Computed values

* ferroelectric orthorhombic HfO2, Lu_{Hf}, charge +1, spin 1, about C1 symmetry, nucleus: Lu with 7 O at 2.13 to 2.39 Å, part of the defect, 2.35 Å from the atom with the most spin: HSE06 hybrid DFT (remark: a lower, rearranged state exists; the electron may be partly the host's own) net spin on the atom (in its Voronoi cell) 0.005 electrons, net s spin on the atom (in its PAW sphere) -0.001 electrons, net p spin on the atom (in its PAW sphere) 0.002 electrons, net d spin on the atom (in its PAW sphere) -0.001 electrons, net f spin on the atom (in its PAW sphere) 0.006 electrons
* amorphous In-Ga-Zn oxide (In:Ga:Zn = 1:3:6), O atom (of a hydroxyl; neighbours Ga at 1.86 Å (which has 4 O), Zn at 1.97 Å (4 O); H at 1.018 Å; 1.02 Å from the defect) at interstitial H (charge +1; as a hydroxyl; nearest metals Ga at 2.2 Å, Zn at 2.3 Å, Zn at 2.3 Å, Zn at 2.7 Å and Zn at 2.8 Å), 1 eV broadening, energy scale calibrated to ZnO's measured peak: r²SCAN with a full core hole (remark: such values missed their lab check; a learned potential made the glass; includes a lasting rearrangement of the glass) onset of the O K-edge absorption (where the cross-section reaches 0.25 Mb) 533.74 eV, centroid of the O K-edge absorption (over 528 to 548 eV) 539.71 eV, peak energy of the O K-edge absorption (the only peak) 539.2 eV
* c-BN, (V_{B} + C_{B}) complex, charge +1, spin 3/2, about Cs symmetry, nucleus: C with 4 N at 1.45 to 1.52 Å, part of the defect, 4.08 Å from the atom with the most spin: r²SCAN on HSE06 geometries net spin on the atom (in its Voronoi cell) -0.007 electrons
* substitutional chlorine impurity (Cl_O) in low-density (5.24 g cm⁻³) amorphous InGaZnO4, mean over sites: r2SCAN meta-GGA (remark: a learned potential made the glass; not checked against measurements) Fermi level, counted upwards from the conduction band minimum, at which the ion takes two electrons and parts into a neutral O vacancy and a distant ion (charge +1) 0.58 eV
* Si(001)-(2×1) slab with the remaining surface sites passivated by hydrogen, band of the rock of CH3 bonded to Ge (2 modes per cell) at the reacting site after the step SiH3CH3(g) → SiH3* + CH3* (at the two atoms of one dimer (bare Ge and bare Ge)), 2.4 nm² cell: rev-vdW-DF2 (remark: not checked against measurements; the product may have lower forms) infrared intensity (per cell, field normal to the surface) 0.2 km/mol
* a-InGaO (In:Ga = 2:1), O atom (bonded to 4 In; to 3 In without the defect; 3.45 Å from the defect) at interstitial H (charge -1; as a hydroxyl; nearest metals Ga at 2.4 Å, In at 2.6 Å, Ga at 2.8 Å, In at 3.0 Å and In at 3.1 Å): r2SCAN meta-GGA (remark: such values missed their lab check; a learned potential made the glass; metals trap two of the electrons, and in HSE06 such forms are almost never as stable as charge +1) quadrupole coupling C_Q of ¹⁷O 2.58 MHz, field-gradient asymmetry η 0.65
* Ag substituting for Ni at the Σ3 (111)[1-10] symmetric tilt grain boundary in CsCl-type NiAl, 1.76 solute atoms per nm²: r²SCAN + Landauer transport (remark: this method missed its lab check on pure metals' clean boundaries; may not be converged) specific resistance added to the clean boundary's 0.060 fΩ m², specific resistance 0.760 fΩ m², mean electron reflection probability 45.1 %, Landauer conductance per area 0.5934 ×10¹⁵ S/m²
* Co [Fm-3m, #225], isolated [110] wire in vacuum, 0.99 nm in diameter,, 18 atoms per repeat: DFT (PBEsol) share of the bulk's bonds lost in the ideal cut (bonds of up to 2.94 Å) 22 %, share of undercoordinated atoms in the ideal cut 67 %
* N dopant at the O site of amorphous Ga-Zn-O with cation ratio Ga:Zn = 5:1, at an O site originally bonded to Ga at 1.84 Å, Ga at 1.88 Å, Ga at 1.90 Å: HSE06 (relaxed in HSE06) (remark: a learned potential made the glass; not checked against measurements, and a related check on crystals missed; one site in one model) reaction energy of filling the O vacancy (negative if favourable) (from ½N2, charge 0 when empty and -1 when filled, Fermi level at the conduction band minimum) -1.14 eV, reaction energy of filling the O vacancy (negative if favourable) (from ½N2, charge +2 when empty and -1 when filled, Fermi level at the conduction band minimum) -2.64 eV
* gaseous SnCl2(OH), name: dichloro(hydroxo)tin: G0W0@ωB97X-D3(BJ)//ωB97X-D3(BJ) (remark: not checked against measurements) binding energy of occupied level 1 (counted from the highest, with levels of like energy grouped) 9.7 eV, binding energy of occupied level 2 (counted from the highest, with levels of like energy grouped) 11.9 eV, binding energy of occupied level 3 (counted from the highest, with levels of like energy grouped) 12.0 eV, binding energy of occupied level 4 (counted from the highest, with levels of like energy grouped) 12.0 eV, binding energy of occupied level 5 (counted from the highest, with levels of like energy grouped) 12.2 eV, binding energy of occupied level 6 (counted from the highest, with levels of like energy grouped) 12.4 eV
* HF2⁻-mediated Si–N bond breaking in the SiF3-N(SiH3)2 cluster model of silicon nitride in water, 4 further explicit waters, etchant at 1 mol/L, associative path: ωB97M-V/SMD//B3LYP-D4 (remark: this method missed its lab check) electronic energy of the third intermediate relative to the separated reactants (adduct) -146.8 kJ/mol, electronic energy of the fourth transition state relative to the separated reactants (Si-N breaks) -120.3 kJ/mol, electronic energy of the product complex relative to the separated reactants -151.6 kJ/mol
* isolated slab with 6 metal-atom layers built from bulk P21/c Hf0.5Zr0.5O2 in the (001) orientation, Hf and Zr in alternate planes, 2×1 cell, bare, doped with 1 Be for Hf and 1 O vacancy per 53 Å² cell, dopants in the outermost cation layer at the face with the lower vacuum level before doping: PBEsol on r²SCAN+rVV10 geometries (remark: not checked against measurements) solution energy (taking up wurtzite BeO and giving off monoclinic HfO2) 0.467 eV per Be, change on doping in the vacuum-level step (face with the higher vacuum level before doping minus face with the lower vacuum level before doping) 0.23 eV
* Nb3Al [Pm-3n, #223], isolated [100] wire in vacuum, 0.42 nm in diameter,, 4 atoms per repeat, as AlNb3: PBEsol on rescaled r²SCAN geometries (remark: this method missed its lab check on elements' work functions; counted from a Fermi level inside its gap) work function 3.86 eV
* a-InGaO (In:Ga = 3:1), O atom (bonded to 3 In; 3.36 Å from the defect) at an O vacancy (charge 0; the missing O was bonded to 3 In; nearest metals In at 1.6 Å, In at 2.2 Å, In at 2.6 Å, In at 2.8 Å and Ga at 3.0 Å): HSE06 on r²SCAN geometries (remark: such values missed their lab check; a learned potential made the glass) quadrupole coupling C_Q of ¹⁷O 4.94 MHz
* CuAl2 [I4/mcm], Sc migration by the vacancy mechanism, on Al's site, paired with a vacancy of Al: RPBE on r²SCAN geometries (remark: not checked against measurements; an upper bound; activation energies built on it missed their lab check) migration barrier (within the (110) plane) 1.61 eV, upper bound on the migration barrier (in all three dimensions) 2.14 eV, top of the highest hop in which the guest moves (above the lowest guest-vacancy pair) 1.42 eV
* amorphous In2O3, In atom (bonded to 4 O and 1 H; to 5 O without the defect; 2.08 Å from the defect) at an O vacancy holding one H (charge +1; as H on metal; the missing O was bonded to 4 In; nearest metals In at 2.2 Å, In at 2.3 Å, In at 2.3 Å, In at 2.6 Å and In at 3.9 Å): r2SCAN meta-GGA (remark: not checked against measurements; a learned potential made the glass; without the cell's charged background, about 0.2 eV higher per unit of positive charge; with the core hole its sign may differ) initial-state In 1s binding-energy shift (relative to its element's mean in the defect-free film) 0.12 eV, initial-state In 1s binding-energy shift (relative to the same atom without the defect) 0.40 eV
* β-Si3N4(0001) slab terminated by 6.0 OH and 6.0 NH per square nanometer of surface, surface N atom (bonded to 2 H and 2 Si; donating 2 H bonds to O; 1.3 Å below the adsorbate-free surface's top heavy atom) beside intact adsorbed AlMe2Cl, coverage 0.67 per nm²: r²SCAN+rVV10 (remark: the surface is metastable, as it has a lower form; a bond of the surface opens) shortest bond length N-H 1.03 Å, longest bond length N-H 1.06 Å, bond length N-Si 1.82 Å, shortest hydrogen-bond length from H to its acceptor (donated to O) 1.63 Å
* SiO2/Si0.75Ge0.25(110) strained to Si, Si dangling bond (backed by three Si, a centre of the Pb family) with B in place of the Si near the interface, 0.8 Å into the Si0.75Ge0.25 from interface 2: HISS (remark: one site in one model; shallow levels aren't counted) stable charge with the Fermi level at the VBM of Si0.75Ge0.25 0.00 e, stable charge with the Fermi level at the CBM of Si0.75Ge0.25 -1 e
* SiHCl3 adsorbate on Co/Si-terminated CoSi(100) with a preadsorbed iPr-amd density of 1.3 nm⁻², 1.56 nm² cell, iPr-amd: N,N'-diisopropylacetamidinate: rev-vdW-DF2 net Bader charge on the adsorbate -0.06 e, work function change on adsorption 0.04 eV, highest harmonic wavenumber of the adsorbate 2201 cm-1
* aqueous-phase hydrolysis of the Si-Ge linkage by water in the SiH2(GeH3)-GeH3 cluster representing SiGe, 2 further explicit waters, in pure water, direct path with no adduct: ωB97M-V/C-PCM//B3LYP-D4 (remark: this method missed its lab check; the change with temperature is unreliable; rough, as its top isn't a saddle; ωB97M-V's barriers for Ge and SiGe are far above those from measured etch rates) log10 of the Eyring rate per bond in s⁻¹ (80 °C, in pure water) -10.0, log10 of the Eyring rate per bond in s⁻¹ (160 °C, in pure water) -7.2
* alpha-Al2O3 [R-3c], Ge on Al's site next to a vacancy of O, net spin 1 μB at charge 0 and 0 μB at charge -1: r2SCAN meta-GGA (remark: this method missed its lab check) transition level above valence band (0/-1) 5.27 eV, transition level below conduction band (0/-1) 1.88 eV
* H2O* + O* → 2 OH* over the (111) face of Ir at an initial O coverage of 9.7 nm⁻², 1.03 nm² cell: harmonic transition-state theory on optB88-vdW//rev-vdW-DF2 (remark: the same calculation in rev-vdW-DF2 missed its lab check on clean surfaces' barriers; the layer rearranges into a higher form than its reference, and a lower one may exist; the search may have missed a lower arrangement of the layer) log10 of the forward rate constant in s⁻¹ (200 °C, per site at unit coverages) 11.5, log10 of the forward rate constant in s⁻¹ (300 °C, per site at unit coverages) 11.6, log10 of the forward rate constant in s⁻¹ (400 °C, per site at unit coverages) 11.7, log10 of the backward rate constant in s⁻¹ (300 °C, per site at unit coverages) 11.0
* pristine (111) facet of Pd, ordered monolayer of the thiol C4H10S (R-SH → RS* + ½ H2, R = butyl), 4.36 molecules per nm², 2 per cell: rev-vdW-DF2 (remark: this kind of calculation missed its lab check; r2SCAN+rVV10's magnetism here may be an artefact; such tilts were far too large) mean tilt of the tails from the surface normal 44.5 degrees
* zinc-blende SiGe [F-43m], interstitial F next to interstitial O, an ordered alloy, charge 0, spin 1/2, about Cs symmetry, nucleus: Si with 1 O at 1.62 Å, 1 F at 1.69 Å and 2 Ge at 2.37 Å, 2.85 Å from the atom with the most spin: r²SCAN on HSE06 geometries (remark: this charge is never the stable one; sensitive to the k-mesh) net spin on the atom (in its Voronoi cell) 0.073 electrons
* gaseous SiH2(OMe), name: dihydrido(methoxo)silicon: binary-encounter-Bethe (BEB) theory on G0W0 levels//ωB97X-D3(BJ) (remark: not checked against measurements) total electron-impact ionization cross section at 10 eV 0.221 Å², total electron-impact ionization cross section at 12 eV 0.503 Å², total electron-impact ionization cross section at 15 eV 1.40 Å², total electron-impact ionization cross section at 20 eV 3.32 Å², total electron-impact ionization cross section at 30 eV 6.15 Å², total electron-impact ionization cross section at 50 eV 8.38 Å²
* bare GaAs(110), surface Ga atom (bonded to 3 As, and to C of the adsorbate; 0.2 Å below the adsorbate-free surface's top heavy atom) beside intact adsorbed AlEt3, coverage 0.74 per nm²: r²SCAN ΔSCF on r²SCAN+rVV10 geometries (remark: its lab check passed, but had no case like this; partly dissociated, with a bond stretched by over 18%) core-level Ga 2p3/2 binding-energy shift (relative to the substrate's own line) -0.42 eV, initial-state part of the Ga 2p3/2 shift (relative to the substrate's own line) -0.64 eV, final-state (screening) part of the Ga 2p3/2 shift (relative to the substrate's own line) 0.22 eV
* gas-phase dissociative ionization e⁻ + CF3CHFCF3 → i-C3F7 + H⁺ + 2 e⁻, parent molecule: 1,1,1,2,3,3,3-heptafluoropropane: CCSD(T)//ωB97X-D3(BJ) thermochemical threshold energy at 0 K 17.99 eV
* aqueous reaction [Ru(H2O)6]2+ + C10H12N2O84- ⇄ [Ru(C10H12N2O8)(H2O)]2- + 5 H2O, ligand, in any protonation state: ethylenediaminetetraacetate: ωB97M-V/SMD//B3LYP-D4 with 12 explicit outer waters (remark: this method missed its lab check; the method's mean absolute error on like measurements is 2.5 log units; a structure keeps a stray imaginary mode) log10 of the binding constant at 25 °C 39.4, standard Gibbs energy of reaction at 25 °C -224.6 kJ/mol
* sphalerite (ZnS), (H_{i} + V_{S}) complex, charge +1: r2SCAN meta-GGA Bader charge of Zn (mean over 2 atoms 1.9 Å from the defect's centre) 0.91 e, Bader charge of Zn (mean over 2 atoms 3.1 Å from the defect's centre) 0.91 e, Bader charge of S (mean over 6 atoms 3.6 Å from the defect's centre) -0.94 e, Bader charge of S (one atom 3.9 Å from the defect's centre) -0.93 e, Bader charge of S (mean over 4 atoms 4.1 Å from the defect's centre) -0.93 e
* the gas-phase ligand exchange B(CH3)3 + GeH4 → BH(CH3)2 + GeH3CH3: ωB97X-D3(BJ) reaction entropy at 298 K and 1 bar 21.9 J/(mol K), zero-point contribution to the reaction enthalpy 3.9 kJ/mol
* the gas-phase abstraction Hf(N(CH3)2)4 + CH3 → Hf(CH3NCH2)(N(CH3)2)3 + CH4: r²SCAN-D4//ωB97X-D3(BJ) (remark: the same calculation in ωB97M-V missed its lab check on activation energies) activation enthalpy at 298 K (from separated reactants, doublet path) 14.6 kJ/mol
* CH3 on the Al/Sc-terminated (111) surface of Al3Sc at an initial I coverage of 5.2 atoms nm⁻², 1.16 nm² cell: rev-vdW-DF2 shortest bond from adsorbate C to surface Al 2.08 Å, shortest bond from adsorbate C to surface Sc 2.60 Å, shortest bond from adsorbate H to surface Sc 2.29 Å, longest C-H bond length within the adsorbate 1.11 Å